Simulation summary

| compound | symmetry | measured | method | remark | result |
|---|---|---|---|---|---|
| Si4GeC3 | P-43m | - | DFT-r2SCAN | - | density 3.626 g/cm³; mean distance to the nearest neighbour 1.995 Å; lattice constant a 4.660 Å; mean distance from Ge to its 4 nearest neighbours 2.193 Å; mean distance from C to its 4 nearest neighbours 1.967 Å |
| W2CoIr3 | R-3m | - | DFT-PBEsol | not the ground state | density 19.41 g/cm³; mean distance to the nearest neighbour 2.540 Å; lattice constant a 5.084 Å; lattice constant c 11.51 Å; mean distance from Co to its 6 nearest neighbours 2.415 Å; mean distance from Ir to its 6 nearest neighbours 2.500 Å |
| monoclinic Ta2Nb4N3 | C2/m, no. 12 | - | DFT-PBEsol | - | density 10.88 g/cm³; mean distance to the nearest neighbour 2.141 Å; lattice constant a 5.274 Å; lattice constant b 9.090 Å; lattice constant c 4.940 Å; β of the conventional cell 90.06 ° |
| Hf3Mo2WN6 | P3 | - | DFT-PBE | - | density 11.83 g/cm³; mean distance to the nearest neighbour 2.101 Å; lattice constant a 5.256 Å; lattice constant c 5.839 Å; mean distance from W to its 3 nearest neighbours 2.138 Å; mean distance from Mo to its 3 nearest neighbours 2.085 Å |
| orthorhombic Ni6CuAgAl8 | Cmmm, no. 65 | - | DFT-PBEsol | - | density 6.205 g/cm³; mean distance to the nearest neighbour 2.496 Å; lattice constant a 5.893 Å; lattice constant b 11.60 Å; lattice constant c 5.790 Å; mean distance from Ag to its 14 nearest neighbours 2.742 Å |
| monoclinic Sr2ZrRuO6 | C2/m, no. 12 | - | DFT-PBE | - | density 5.814 g/cm³; mean distance to the nearest neighbour 2.152 Å; lattice constant a 10.56 Å; lattice constant b 3.243 Å; lattice constant c 7.733 Å; β of the conventional cell 90.37 ° |
| cubic ordered CsBr0.5Cl0.5 | Fm-3m, no. 225 | - | DFT-PBEsol | - | density 4.410 g/cm³; mean distance to the nearest neighbour 3.599 Å; lattice constant a 8.311 Å; mean distance from Br to its 8 nearest neighbours 3.599 Å; mean distance from Cl to its 8 nearest neighbours 3.599 Å |
| trigonal AlGa5P6 | P31m, no. 157 | - | DFT-PBE | - | density 3.722 g/cm³; mean distance to the nearest neighbour 2.381 Å; lattice constant a 6.725 Å; lattice constant c 6.394 Å; mean distance from Ga to its 4 nearest neighbours 2.385 Å; mean distance from Al to its 4 nearest neighbours 2.381 Å |
| rhombohedral Pd2AuCu3Sn6 | R3, no. 146 | - | DFT-r2SCAN | - | density 9.150 g/cm³; mean distance to the nearest neighbour 2.639 Å; lattice constant a 7.186 Å; lattice constant c 15.98 Å; mean distance from Au to its 8 nearest neighbours 2.783 Å; mean distance from Pd to its 8 nearest neighbours 2.726 Å |
| monoclinic ordered Hf0.25Zr0.25Ti0.5O2 | Pm, no. 6 | - | DFT-PBEsol | - | density 3.695 g/cm³; mean distance to the nearest neighbour 1.884 Å; lattice constant a 6.182 Å; lattice constant b 3.848 Å; lattice constant c 9.326 Å; β of the conventional cell 91.54 ° |
| normal spinel Mg2SnO4 | Fd-3m, no. 227 | density 4.74 g/cm³, a = 8.638 Å (spinel, slowly cooled) | DFT-PBEsol | - | density 4.861 g/cm³; mean distance to the nearest neighbour 2.003 Å; lattice constant a 8.582 Å; mean distance from Sn to its 4 nearest neighbours 1.971 Å |
| monoclinic Nb4C4N | Cm, no. 8 | - | DFT-PBE | - | density 6.652 g/cm³; mean distance to the nearest neighbour 2.146 Å; lattice constant a 9.946 Å; lattice constant b 4.372 Å; lattice constant c 7.027 Å; β of the conventional cell 134.9 ° |
| Mg3Cd3S3Te2Se | P31m | - | DFT-PBE | - | density 4.063 g/cm³; mean distance to the nearest neighbour 2.559 Å; lattice constant a 7.514 Å; lattice constant c 7.024 Å; mean distance from Te to its 4 nearest neighbours 2.785 Å; mean distance from Se to its 4 nearest neighbours 2.597 Å |
| trigonal Si4Ge3C | P3m1, no. 156 | - | DFT (LDA) | - | density 3.974 g/cm³; mean distance to the nearest neighbour 2.189 Å; lattice constant a 3.670 Å; lattice constant c 12.26 Å; mean distance from C to its 4 nearest neighbours 2.111 Å; mean distance from Ge to its 4 nearest neighbours 2.322 Å |
| orthorhombic LaSi2 | Fddd, no. 70 | LaSi2 (I41/amd): density 5.14 g/cm³ (X-ray) | DFT (LDA) | - | density 5.219 g/cm³; mean distance to the nearest neighbour 2.600 Å; mean distance from La to its 12 nearest neighbours 3.183 Å |
| cubic CsPbCl3 | - | density 4.168 g/cm³ (cubic perovskite, 323 K, X-ray density), a = 5.599 Å (cubic perovskite, above 47 C) | DFT (LDA) | - | density 4.379 g/cm³; mean distance to the nearest neighbour 2.995 Å; lattice constant a 5.532 Å; mean distance from Cl to its 2 nearest neighbours 2.766 Å |